DFT results

When a pair made of a Si-for-Hf substitution and an O self-interstitial in monoclinic HfO₂ in P2₁/c is calculated with hybrid DFT (HSE06), the metastable (0/-) acceptor level above the valence band is 3.03 eV, the metastable (0/-) acceptor level below the conduction band is 2.65 eV, the metastable (-/2-) double acceptor level above the valence band is 1.93 eV, the metastable (-/2-) double acceptor level below the conduction band is 3.75 eV, the metastable (2-/3-) triple acceptor level above the valence band is 5.46 eV and the metastable (2-/3-) triple acceptor level below the conduction band is 0.23 eV.